Relaxed structures from a DFT study of a Ga vacancy near the interface of SiO2 on the polar faces of GaN

They can include metastable forms and reference structures, such as a clean host or a free molecule. Learned potentials proposed many of the starting structures, and made any amorphous part.

A periodic cell (Ga78H6N75O73Si33, charge +3), relaxed in r2SCAN:
265
Lattice="11.4786 0 0 -0.4415 11.4701 0 0.483 -0.349 25.1699" pbc="T T T"
N 8.596 7.188 0.493
N 5.578 7.899 0.48
N 9.381 4.112 0.646
N 6.27 4.878 0.658
N 0.126 6.482 0.652
N 1.047 3.481 0.797
N 3.237 5.755 0.75
N 10.836 9.558 0.846
N 7.742 10.338 0.849
N 1.941 0.51 0.864
N 10.375 1.146 0.868
N 7.158 1.798 0.877
N 4.153 2.698 0.922
Ga 8.064 5.422 1.235
Ga 11.109 4.715 1.314
Ga 5.057 6.284 1.323
Ga 10.309 7.738 1.304
Ga 7.185 8.504 1.273
N 4.432 10.814 1.312
Ga 8.986 2.363 1.399
Ga 2.809 3.983 1.412
Ga 1.8 6.818 1.439
Ga 6.788 0.008 1.54
Ga 3.663 0.969 1.506
Ga 0.576 1.745 1.498
Ga 5.928 3.184 1.48
Ga 1.02 10.259 1.48
Ga 9.49 10.869 1.503
N 3.723 9.987 1.966
N 8.092 5.516 3.211
N 7.231 8.57 3.241
N 4.09 9.474 3.191
N 8.992 2.451 3.346
N 2.8 4.024 3.338
N 11.179 4.754 3.276
N 5.018 6.314 3.269
N 1.913 7.089 3.299
N 10.289 7.804 3.263
N 6.822 0.168 3.447
N 3.708 0.974 3.427
N 0.618 1.713 3.409
N 5.907 3.233 3.394
N 1.041 10.124 3.364
N 9.454 10.863 3.415
Ga 8.534 7.277 3.942
Ga 5.517 8.056 3.931
Ga 10.319 1.195 4.046
Ga 7.249 1.973 4.048
Ga 1.028 3.514 4.009
Ga 9.408 4.255 3.953
Ga 6.355 5.034 3.975
Ga 3.275 5.797 3.977
Ga 0.106 6.53 3.972
Ga 2.341 8.851 3.999
Ga 10.748 9.561 4.017
Ga 7.692 10.327 4.033
Ga 1.932 0.45 4.069
Ga 4.129 2.773 4.055
Ga 4.631 11.252 4.12
N 1.024 3.496 5.928
N 9.398 4.271 5.896
N 6.329 5.041 5.911
N 3.257 5.798 5.897
N 0.148 6.546 5.902
N 8.526 7.304 5.893
N 5.443 8.098 5.87
N 2.382 8.862 5.915
N 10.774 9.583 5.938
N 1.917 0.42 5.978
N 10.312 1.192 5.976
N 7.201 1.961 5.965
N 4.109 2.744 5.978
N 7.67 10.348 5.961
N 4.572 11.137 6.004
Ga 1.93 7.062 6.547
Ga 6.809 0.172 6.633
Ga 3.667 0.952 6.632
Ga 0.608 1.716 6.623
Ga 8.971 2.487 6.576
Ga 5.89 3.264 6.604
Ga 2.768 4.033 6.6
Ga 11.167 4.751 6.571
Ga 8.081 5.533 6.613
Ga 5.013 6.306 6.597
Ga 10.285 7.815 6.584
Ga 7.217 8.572 6.611
Ga 4.141 9.34 6.628
Ga 1.037 10.114 6.641
Ga 9.446 10.853 6.604
N 8.945 2.479 8.489
N 5.867 3.26 8.531
N 2.733 4.041 8.521
N 11.159 4.737 8.498
N 5.011 6.303 8.543
N 1.947 7.071 8.456
N 10.281 7.818 8.515
N 9.458 10.838 8.531
N 6.791 0.166 8.562
N 3.662 0.935 8.552
N 0.625 1.698 8.559
N 8.054 5.529 8.565
N 7.215 8.577 8.556
N 4.151 9.339 8.568
N 1.039 10.116 8.591
Ga 0.177 6.542 9.049
Ga 10.288 1.201 9.072
Ga 4.069 2.765 9.11
Ga 7.188 1.978 9.18
Ga 0.993 3.488 9.244
Ga 9.392 4.244 9.176
Ga 3.237 5.801 9.216
Ga 8.531 7.301 9.238
Ga 2.361 8.816 9.191
Ga 7.698 10.361 9.217
Ga 4.567 11.158 9.173
Ga 1.925 0.425 9.288
Ga 6.284 5.016 9.281
Ga 5.48 8.05 9.257
Ga 10.765 9.561 9.259
N 10.247 1.207 10.939
N 0.239 6.542 10.908
N 3.997 2.789 10.979
N 7.138 1.978 11.114
N 9.37 4.226 11.106
N 3.245 5.792 11.124
N 2.398 8.817 11.124
N 4.547 11.175 11.131
N 8.525 7.286 11.2
N 7.755 10.385 11.152
N 1.942 0.428 11.327
N 0.915 3.454 11.252
N 6.226 4.985 11.282
N 5.498 8.072 11.259
N 10.799 9.503 11.27
Ga 4.149 9.371 11.541
Ga 6.813 0.181 11.743
Ga 8.933 2.437 11.719
Ga 11.118 4.866 11.662
Ga 10.362 7.61 11.725
Ga 9.549 10.924 11.729
Ga 3.768 1.074 11.785
Ga 0.444 1.593 11.76
Ga 5.732 3.144 11.759
Ga 2.735 4.03 11.833
Ga 8.028 5.471 11.809
Ga 1.914 7.019 11.831
Ga 7.287 8.631 11.922
Ga 1.102 10.046 11.94
Ga 4.919 6.292 12.014
O 10.626 6.064 13.104
O 10.944 0.32 13.232
O 4.896 2.031 13.209
H 1.712 6.914 13.336
H 2.767 3.99 13.355
O 8.903 1.965 13.465
O 6.165 11.249 13.459
O 8.175 5.325 13.594
O 7.424 8.913 13.713
O 1.434 9.692 13.666
O 4.755 6.42 13.831
Si 9.795 0.912 14.299
Si 9.596 5.579 14.29
Si 7.054 10.324 14.431
Si 4.947 2.403 14.817
O 8.46 11.111 14.789
O 6.037 3.62 14.901
O 3.531 10.606 14.907
O 10.118 4.227 14.982
Si 2.346 9.479 14.96
O 3.085 8.046 15.055
Si 3.902 6.655 15.191
O 3.478 2.855 15.31
O 2.821 5.438 15.392
O 9.612 6.802 15.35
O 10.552 1.661 15.511
O 5.43 1.17 15.726
O 0.957 3.483 15.712
O 6.065 10.195 15.727
Si 4.706 11.056 15.938
Si 10.869 3.189 15.966
Si 2.482 3.96 15.953
O 7.364 5.768 16.092
Si 6.756 4.25 16.215
O 1.46 9.691 16.284
Si 8.486 6.893 16.494
O 4.779 6.742 16.597
O 8.093 8.461 16.69
O 7.865 3.205 16.754
O 10.362 9.89 16.777
O 5.599 4.38 17.351
Si 0.35 9.573 17.411
O 4.145 10.836 17.447
O 10.324 3.33 17.506
O 2.654 3.964 17.544
Si 8.918 9.626 17.463
O 7.987 10.929 17.699
Si 5.236 5.869 17.905
O 9.072 6.445 17.939
Si 8.802 3.141 18.084
O 0.347 8.069 18.054
O 0.717 10.685 18.556
O 6.555 6.357 18.773
Si 4.783 -0.091 18.946
O 8.592 1.751 18.889
Si 2.685 4.803 18.902
Si 7.914 0.294 18.993
O 4.01 5.741 18.955
O 9.331 9.188 18.987
O 6.321 0.358 19.113
O 8.323 4.293 19.133
O 1.379 5.755 19.057
Si 8.095 5.898 19.11
O 3.871 1.212 19.262
Si 0.884 7.261 19.343
O 2.172 8.1 19.867
Si 1.014 -0.184 20.048
O 2.746 3.651 20.032
O 3.958 10.134 19.967
O 1.47 1.355 20.221
Si 2.932 2.073 20.27
Si 9.308 10.054 20.35
O 7.947 10.95 20.363
O 8.584 6.52 20.529
O 11.206 7.167 20.501
O 10.526 11.097 20.543
Si 2.726 9.36 20.676
O 1.544 10.412 21.028
Si 9.788 7.33 21.234
O 9.376 8.888 21.464
O 3.643 2.04 21.736
O 5.648 0.347 22.016
O 3.16 8.777 22.15
Si 4.799 1.539 22.708
Ga 5.906 10.34 22.668
O 9.874 6.758 22.811
O 5.677 8.603 23.004
O 0.877 7.691 23.25
O 5.637 2.777 23.406
Si 2.259 8.465 23.443
O 8.462 4.145 23.462
O 11.157 4.463 23.544
O 2.358 5.206 23.498
O 7.301 6.364 23.517
O 1.302 0.786 23.607
O 9.97 2.074 23.581
O 4.984 6.032 23.591
O 7.191 10.977 23.746
Ga 0.662 5.939 23.783
O 8.257 8.558 23.837
O 9.877 10.561 23.834
O 3.977 0.712 23.922
Ga 6.725 4.229 23.893
Si 8.752 7.027 23.93
Si 6.002 7.339 23.945
Si 9.879 3.614 23.985
Ga 11.027 0.738 24.065
O 2.079 9.884 24.232
Si 2.538 0.058 24.273
Si 3.515 5.943 24.262
Si 8.421 10.096 24.263
O 3.098 7.544 24.569
H 1.539 3.101 24.943
H 7.63 1.393 25.023
H 11.293 9.304 24.997
H 4.709 2.356 25.073

A periodic cell (Ga78H6N75O73Si33, charge +2, net moment 1 μB), relaxed in r2SCAN:
265
Lattice="11.4786 0 0 -0.4415 11.4701 0 0.483 -0.349 25.1699" pbc="T T T"
N 8.625 7.185 0.493
N 5.613 7.862 0.49
N 9.391 4.099 0.653
N 6.286 4.862 0.668
N 0.152 6.476 0.666
N 1.054 3.467 0.813
N 3.246 5.75 0.763
N 1.97 0.498 0.885
N 10.388 1.138 0.883
N 7.16 1.776 0.883
N 4.153 2.691 0.943
N 10.914 9.557 0.879
N 7.765 10.329 0.857
Ga 8.077 5.418 1.237
Ga 11.12 4.704 1.324
Ga 5.069 6.264 1.34
Ga 10.337 7.745 1.31
Ga 7.199 8.503 1.285
N 4.415 10.836 1.252
Ga 8.983 2.341 1.405
Ga 2.817 3.968 1.427
Ga 3.728 0.922 1.533
Ga 0.601 1.717 1.511
Ga 5.931 3.164 1.485
Ga 1.823 6.818 1.467
Ga 1.159 10.218 1.516
Ga 9.524 10.852 1.508
Ga 6.284 11.435 1.515
N 3.699 9.869 1.856
N 8.092 5.512 3.214
N 7.22 8.562 3.248
N 11.176 4.753 3.286
N 5.017 6.303 3.28
N 1.913 7.094 3.324
N 10.286 7.801 3.272
N 4.075 9.476 3.251
N 6.805 0.152 3.439
N 0.609 1.712 3.424
N 8.984 2.445 3.353
N 5.904 3.227 3.402
N 2.795 4.026 3.354
N 1.041 10.126 3.405
N 9.452 10.856 3.423
N 3.683 0.98 3.462
Ga 8.522 7.279 3.939
Ga 5.452 8.097 3.888
Ga 10.313 1.189 4.045
Ga 7.233 1.947 4.037
Ga 1.026 3.51 4.013
Ga 9.402 4.248 3.951
Ga 6.35 5.031 3.973
Ga 3.275 5.796 3.983
Ga 0.106 6.532 3.977
Ga 2.363 8.871 4.024
Ga 10.752 9.562 4.018
Ga 7.678 10.327 4.018
Ga 1.927 0.451 4.084
Ga 4.123 2.763 4.06
Ga 4.591 11.203 4.084
N 1.02 3.495 5.937
N 9.395 4.269 5.899
N 6.327 5.04 5.915
N 3.253 5.798 5.907
N 0.143 6.545 5.911
N 8.522 7.301 5.896
N 5.435 8.099 5.863
N 2.373 8.86 5.946
N 10.767 9.581 5.947
N 1.909 0.421 5.999
N 10.307 1.19 5.981
N 7.197 1.958 5.963
N 4.105 2.748 5.99
N 7.664 10.347 5.957
N 4.567 11.139 6.003
Ga 6.794 0.168 6.616
Ga 3.67 0.948 6.623
Ga 0.602 1.715 6.623
Ga 8.963 2.484 6.569
Ga 5.888 3.262 6.597
Ga 2.766 4.033 6.599
Ga 11.162 4.75 6.569
Ga 8.077 5.533 6.607
Ga 5.013 6.314 6.586
Ga 1.927 7.063 6.551
Ga 10.278 7.814 6.581
Ga 7.204 8.571 6.592
Ga 4.141 9.345 6.623
Ga 1.03 10.113 6.644
Ga 9.437 10.85 6.597
N 8.942 2.48 8.488
N 5.865 3.26 8.531
N 2.729 4.041 8.525
N 11.155 4.738 8.501
N 5.009 6.303 8.542
N 1.943 7.068 8.463
N 10.277 7.818 8.518
N 9.454 10.838 8.531
N 6.788 0.166 8.557
N 3.659 0.935 8.554
N 0.619 1.7 8.564
N 8.051 5.529 8.565
N 7.212 8.577 8.55
N 4.149 9.339 8.575
N 1.034 10.116 8.599
Ga 0.174 6.542 9.045
Ga 10.282 1.2 9.066
Ga 4.067 2.764 9.102
Ga 7.185 1.976 9.17
Ga 0.99 3.49 9.238
Ga 9.387 4.244 9.17
Ga 3.236 5.801 9.212
Ga 8.526 7.303 9.229
Ga 5.478 8.05 9.247
Ga 2.357 8.816 9.185
Ga 7.692 10.361 9.205
Ga 4.565 11.159 9.163
Ga 1.922 0.426 9.279
Ga 6.281 5.017 9.272
Ga 10.759 9.563 9.252
N 10.244 1.208 10.937
N 0.237 6.543 10.907
N 3.995 2.79 10.976
N 7.138 1.979 11.11
N 9.368 4.227 11.104
N 3.244 5.793 11.125
N 2.394 8.818 11.123
N 7.751 10.386 11.145
N 4.546 11.176 11.13
N 8.523 7.287 11.197
N 1.939 0.429 11.326
N 0.913 3.456 11.252
N 6.224 4.986 11.28
N 5.497 8.072 11.257
N 10.796 9.505 11.27
Ga 4.146 9.37 11.526
Ga 6.81 0.182 11.732
Ga 0.444 1.596 11.749
Ga 8.93 2.437 11.713
Ga 5.731 3.146 11.747
Ga 11.116 4.867 11.655
Ga 10.359 7.614 11.714
Ga 9.546 10.925 11.721
Ga 3.764 1.074 11.773
Ga 2.734 4.031 11.829
Ga 8.026 5.472 11.803
Ga 1.912 7.02 11.826
Ga 7.285 8.633 11.913
Ga 1.1 10.049 11.933
Ga 4.919 6.294 12.007
O 10.629 6.065 13.101
O 10.944 0.321 13.23
O 4.898 2.039 13.206
H 1.711 6.918 13.333
H 2.763 3.988 13.351
O 8.911 1.977 13.465
O 6.178 11.268 13.457
O 8.175 5.328 13.592
O 7.425 8.923 13.707
O 1.433 9.699 13.664
O 4.761 6.421 13.829
Si 9.8 0.919 14.293
Si 9.598 5.584 14.283
Si 7.06 10.335 14.423
Si 4.951 2.413 14.809
O 8.466 11.118 14.789
O 6.038 3.632 14.897
O 3.538 10.616 14.894
O 10.121 4.235 14.982
O 3.095 8.055 15.046
Si 2.353 9.488 14.95
Si 3.907 6.662 15.184
O 3.484 2.864 15.31
O 9.614 6.809 15.342
O 2.823 5.448 15.39
O 10.558 1.668 15.508
O 5.436 1.18 15.719
O 0.962 3.491 15.71
O 6.069 10.203 15.719
Si 2.487 3.969 15.949
Si 4.712 11.066 15.925
Si 10.873 3.195 15.961
O 7.362 5.785 16.085
Si 6.759 4.265 16.207
O 1.474 9.698 16.279
Si 8.49 6.905 16.486
O 4.782 6.752 16.593
O 7.873 3.224 16.744
O 8.101 8.474 16.683
O 10.376 9.894 16.761
O 5.606 4.391 17.346
Si 0.361 9.578 17.404
O 4.149 10.845 17.431
O 10.33 3.34 17.502
O 2.659 3.974 17.54
Si 8.931 9.639 17.451
O 8.003 10.944 17.68
Si 5.242 5.88 17.901
O 9.076 6.455 17.929
O 0.356 8.072 18.042
Si 8.807 3.156 18.076
O 0.725 10.692 18.545
O 6.561 6.37 18.766
Si 4.793 -0.087 18.932
O 8.593 1.766 18.873
Si 2.693 4.809 18.901
Si 7.926 0.303 18.979
O 4.016 5.75 18.951
O 9.347 9.203 18.973
O 6.333 0.359 19.094
O 8.328 4.308 19.125
O 1.386 5.76 19.053
Si 8.102 5.913 19.106
O 3.888 1.222 19.243
Si 0.89 7.268 19.337
O 2.179 8.106 19.852
O 3.962 10.136 19.94
Si 1.03 -0.178 20.04
O 2.763 3.655 20.027
O 1.491 1.361 20.206
Si 2.954 2.076 20.265
Si 9.323 10.067 20.341
O 7.971 10.97 20.34
O 8.593 6.537 20.52
O 11.209 7.174 20.487
O 10.543 11.108 20.531
Si 2.74 9.362 20.666
O 1.558 10.414 21.013
Si 9.797 7.341 21.236
O 9.39 8.901 21.451
O 3.673 2.035 21.719
O 5.639 0.307 22.042
O 3.182 8.776 22.128
Si 4.811 1.528 22.717
O 9.885 6.768 22.802
Ga 5.876 10.319 22.764
O 5.677 8.57 23.029
O 0.912 7.679 23.239
O 5.66 2.764 23.393
Si 2.294 8.459 23.434
O 8.47 4.115 23.463
O 2.379 5.181 23.507
O 7.329 6.355 23.515
O 1.321 0.771 23.626
O 10.018 2.075 23.575
O 11.155 4.485 23.552
O 5.016 5.984 23.608
O 7.219 10.974 23.747
Ga 0.694 5.935 23.808
O 8.272 8.557 23.828
O 9.898 10.554 23.841
O 3.977 0.734 23.927
Ga 6.735 4.213 23.908
Si 8.771 7.031 23.936
Si 9.893 3.609 23.995
Si 6.022 7.307 23.965
Ga 11.047 0.729 24.091
O 2.119 9.88 24.212
Si 2.558 0.051 24.304
Si 3.537 5.923 24.271
Si 8.443 10.089 24.278
O 3.141 7.529 24.534
H 7.63 1.382 25.029
H 1.55 3.082 24.959
H 11.381 9.301 25.029
H 4.694 2.331 25.095

A periodic cell (Ga78H6N75O73Si33, charge +2, net moment 1 μB), relaxed in r2SCAN:
265
Lattice="11.4786 0 0 -0.4415 11.4701 0 0.483 -0.349 25.1699" pbc="T T T"
N 5.58 7.811 0.439
N 8.563 7.175 0.492
N 9.405 4.131 0.651
N 6.242 4.849 0.679
N 0.148 6.485 0.653
N 7.201 1.871 0.847
N 1.053 3.426 0.818
N 3.202 5.781 0.787
N 10.746 9.534 0.824
N 7.736 10.337 0.837
N 1.947 0.35 0.898
N 10.377 1.131 0.884
N 4.111 2.607 0.994
Ga 8.046 5.412 1.229
Ga 11.153 4.72 1.319
Ga 5.031 6.253 1.347
Ga 10.278 7.71 1.284
Ga 7.103 8.529 1.295
Ga 9.025 2.391 1.405
Ga 2.798 3.983 1.433
Ga 1.82 7.069 1.419
Ga 1.041 9.994 1.433
N 4.531 10.84 1.376
Ga 6.858 0.096 1.457
Ga 0.613 1.657 1.499
Ga 5.889 3.162 1.491
Ga 9.485 10.851 1.506
Ga 3.645 0.836 1.621
N 4.82 9.819 2.074
N 8.085 5.505 3.215
N 11.185 4.752 3.285
N 5.017 6.296 3.294
N 1.927 7.088 3.347
N 10.285 7.788 3.259
N 7.216 8.55 3.264
N 4.185 9.454 3.261
N 6.807 0.192 3.407
N 0.61 1.7 3.417
N 8.993 2.454 3.353
N 5.893 3.22 3.409
N 2.793 4.017 3.362
N 1.013 10.123 3.371
N 9.434 10.854 3.421
N 3.669 0.96 3.522
Ga 9.412 4.259 3.949
Ga 8.527 7.271 3.934
Ga 10.311 1.186 4.04
Ga 7.246 1.971 4.043
Ga 1.023 3.501 4.008
Ga 6.348 5.024 3.977
Ga 3.264 5.795 3.981
Ga 0.122 6.531 3.965
Ga 5.485 8.047 3.973
Ga 2.326 8.877 3.979
Ga 10.733 9.549 4.009
Ga 7.66 10.327 4.012
Ga 1.892 0.422 4.089
Ga 4.113 2.771 4.073
Ga 4.617 11.27 4.154
N 1.021 3.488 5.936
N 9.4 4.269 5.9
N 6.331 5.031 5.922
N 3.26 5.79 5.914
N 0.15 6.544 5.909
N 8.527 7.297 5.898
N 5.45 8.078 5.917
N 2.394 8.869 5.913
N 10.768 9.575 5.942
N 1.904 0.412 6.005
N 10.307 1.187 5.979
N 7.202 1.957 5.969
N 4.106 2.741 6.002
N 7.66 10.344 5.955
N 4.581 11.136 6.037
Ga 1.936 7.065 6.535
Ga 6.814 0.17 6.639
Ga 3.659 0.947 6.636
Ga 0.6 1.712 6.625
Ga 8.971 2.486 6.571
Ga 5.891 3.257 6.606
Ga 2.764 4.032 6.604
Ga 11.169 4.751 6.567
Ga 8.081 5.529 6.61
Ga 5.015 6.292 6.609
Ga 10.284 7.807 6.579
Ga 7.22 8.566 6.611
Ga 4.147 9.333 6.636
Ga 1.034 10.103 6.639
Ga 9.439 10.846 6.592
N 8.945 2.478 8.49
N 5.868 3.256 8.539
N 2.73 4.039 8.53
N 11.16 4.736 8.501
N 1.949 7.071 8.454
N 10.281 7.815 8.518
N 9.456 10.836 8.528
N 6.795 0.165 8.572
N 3.66 0.932 8.562
N 0.621 1.697 8.567
N 8.054 5.526 8.569
N 5.012 6.296 8.56
N 7.219 8.575 8.564
N 4.152 9.336 8.583
N 1.037 10.11 8.596
Ga 0.181 6.542 9.041
Ga 10.284 1.197 9.068
Ga 4.068 2.763 9.107
Ga 7.19 1.977 9.179
Ga 0.992 3.487 9.241
Ga 9.393 4.243 9.172
Ga 3.235 5.799 9.216
Ga 8.533 7.298 9.236
Ga 2.36 8.813 9.189
Ga 7.699 10.358 9.217
Ga 4.568 11.157 9.17
Ga 1.921 0.421 9.281
Ga 6.286 5.012 9.283
Ga 5.483 8.046 9.255
Ga 10.762 9.559 9.25
N 10.246 1.205 10.939
N 0.242 6.542 10.905
N 3.996 2.79 10.98
N 7.141 1.979 11.117
N 9.372 4.225 11.106
N 3.245 5.791 11.13
N 2.398 8.815 11.126
N 4.548 11.175 11.135
N 8.527 7.284 11.203
N 7.756 10.384 11.154
N 1.94 0.427 11.327
N 0.915 3.454 11.255
N 6.228 4.984 11.288
N 5.499 8.07 11.265
N 10.799 9.503 11.269
Ga 4.149 9.369 11.533
Ga 6.814 0.181 11.737
Ga 8.934 2.437 11.717
Ga 11.12 4.867 11.656
Ga 10.364 7.613 11.716
Ga 9.55 10.924 11.726
Ga 3.765 1.073 11.775
Ga 0.445 1.594 11.752
Ga 5.733 3.145 11.753
Ga 2.735 4.029 11.834
Ga 8.031 5.47 11.809
Ga 1.913 7.018 11.83
Ga 7.289 8.629 11.919
Ga 1.102 10.046 11.932
Ga 4.921 6.291 12.013
O 10.632 6.069 13.101
O 10.947 0.322 13.233
O 4.898 2.044 13.206
H 1.709 6.913 13.336
H 2.761 3.988 13.356
O 8.912 1.975 13.468
O 6.176 11.261 13.458
O 8.182 5.324 13.597
O 7.427 8.917 13.713
O 1.428 9.693 13.662
O 4.76 6.41 13.836
Si 9.802 0.918 14.297
Si 9.605 5.584 14.286
Si 7.06 10.33 14.426
Si 4.956 2.421 14.808
O 8.466 11.116 14.787
O 6.041 3.642 14.893
Si 2.355 9.487 14.944
O 3.538 10.618 14.876
O 10.137 4.235 14.975
O 3.1 8.056 15.039
Si 3.907 6.661 15.19
O 3.491 2.867 15.32
O 9.618 6.807 15.346
O 2.823 5.449 15.406
O 10.558 1.667 15.512
O 5.451 1.184 15.704
O 0.969 3.483 15.718
O 6.065 10.201 15.719
Si 4.711 11.074 15.909
Si 10.879 3.195 15.962
Si 2.491 3.967 15.964
O 7.357 5.795 16.082
Si 6.759 4.274 16.205
O 1.479 9.695 16.274
Si 8.488 6.911 16.484
O 4.779 6.758 16.599
O 7.876 3.237 16.739
O 8.098 8.479 16.674
O 10.373 9.893 16.736
O 5.604 4.396 17.344
Si 0.353 9.571 17.387
Si 8.932 9.646 17.437
O 4.131 10.877 17.409
O 10.332 3.35 17.5
O 2.658 3.966 17.556
O 8.008 10.954 17.663
Si 5.239 5.882 17.905
O 9.07 6.461 17.929
O 0.336 8.06 18.013
Si 8.808 3.165 18.073
O 0.709 10.689 18.526
O 6.557 6.372 18.77
Si 4.792 -0.065 18.91
O 8.598 1.772 18.865
Si 2.692 4.806 18.915
Si 7.928 0.311 18.963
O 4.014 5.749 18.956
O 9.35 9.215 18.958
O 6.334 0.374 19.066
O 8.328 4.313 19.123
O 1.382 5.757 19.057
Si 8.099 5.919 19.109
O 3.895 1.241 19.251
Si 0.874 7.267 19.316
O 2.164 8.123 19.799
O 3.964 10.142 19.89
Si 1.022 -0.171 20.017
O 2.773 3.659 20.05
O 1.481 1.369 20.18
Si 2.947 2.074 20.278
Si 9.32 10.074 20.328
O 7.964 10.973 20.323
O 8.589 6.541 20.521
O 11.197 7.186 20.47
O 10.538 11.116 20.52
Si 2.737 9.375 20.608
O 1.562 10.426 20.98
Si 9.793 7.348 21.237
O 9.381 8.91 21.439
O 3.634 1.991 21.749
O 5.596 0.257 22.019
O 3.205 8.781 22.051
Si 4.785 1.472 22.731
Ga 5.843 10.259 22.715
O 9.878 6.789 22.806
O 5.664 8.503 22.98
O 0.957 7.604 23.157
Si 2.323 8.407 23.345
O 5.631 2.702 23.416
O 8.411 4.074 23.5
O 11.106 4.501 23.509
O 2.373 5.088 23.536
O 7.332 6.345 23.472
O 10.014 2.083 23.584
O 5.046 5.843 23.606
O 1.322 0.74 23.662
O 7.144 10.941 23.744
Ga 0.703 5.898 23.811
O 8.258 8.56 23.821
O 9.84 10.59 23.793
Ga 6.663 4.2 23.912
Si 8.751 7.033 23.933
Si 6.001 7.241 23.922
O 3.981 0.651 23.954
Si 9.866 3.618 23.993
Ga 11.038 0.732 24.09
O 2.097 9.815 24.136
Si 2.548 -0.028 24.309
Si 3.543 5.849 24.263
Si 8.406 10.093 24.252
O 3.234 7.481 24.377
H 7.669 1.497 24.993
H 1.56 3.05 24.963
H 11.211 9.286 24.976
H 4.636 2.216 25.146
